PBEsol predicts that CrNiF₆ (space group R3̄, #148) has a cell volume per atom of 11.4 Å^3/atom.